First-principles data

r²SCAN+rVV10 predicts that C12H22B12Cl12N4 [P-1] has an effective mass of electrons at an angle of 18° to the crystallographic c axis of 0.89 m₀, an effective mass of electrons at an angle of 18° to [1−10] of 1.1 m₀ and an effective mass of electrons at an angle of 17° to [111] of 1.5 m₀.
DFT (r2SCAN) predicts that CuInHfS3 [P21/m] has an electron effective mass along b of 0.46 m₀, an effective mass of electrons at an angle of 5° to the normal of the (100) plane of 0.82 m₀ and an effective mass of electrons at an angle of 5° to the crystallographic c axis of 3.5 m₀.